DFT results

With r2SCAN meta-GGA, we obtain for MgVO(AsO4) (space group P212121) a cv at 298 K of 0.622 J/(g K).